First-principles data

| Formula | Space group | System | Theory | Remark | Result |
|---|---|---|---|---|---|
| TiCu$_{2}$ | Cmcm | - | PBEsol | - | formation energy from the elements -0.13 eV/atom |
| Fe$_{2}$Pt$_{3}$ | Fdd2 | (100) face, 9.2 Å thin film | mBEEF | - | computed electronic band gap 0.00 eV |
| PtCu3 | P63/mmc | (0001) surface, 6.3 Å film | BLYP | doubtful: it includes the strain energy of another functional's geometry | surface energy γ 1.05 J m⁻² |
| Ca3AlO | Pm-3m | - | MACE-MPA-0 (machine-learned potential) | - | G$_{Hill}$ 29.80 GPa; Young's modulus E in the Hill approximation 74.29 GPa; C$_{11}$ 69.85 GPa; C$_{12}$ 38.27 GPa; C$_{44}$ 45.54 GPa; VRH Poisson's ratio 0.246 |
| Pd$_{8}$GaTe$_{2}$ | P-1 | (010) face, 12.0 Å thin film | r2SCAN | - | mean nearest-neighbour distance 2.573 angstrom; slab thickness d between the centres of the outermost atoms 10.32 angstrom; minimum nearest-neighbour distance 2.399 angstrom |
| Ti$_{5}$Sn | Cmmm | (100) face, 4.0 Å thin film | r2SCAN | - | mean nearest-neighbour distance 2.726 angstrom; slab thickness d between the centres of the outermost atoms 2.414 angstrom; minimum nearest-neighbour distance 2.675 angstrom |
| ordered Ba$_{0.5}$Sr$_{1.5}$Cu | C2/m | - | vdW-DF2 | doubtful: it includes the strain energy of another functional's geometry | formation energy from the elements -0.19 eV/atom |
| Hf4Ti3CN6 | R3m | - | LDA | - | density of states within about 0.4 eV of the Fermi energy 0.340 states/eV per atom |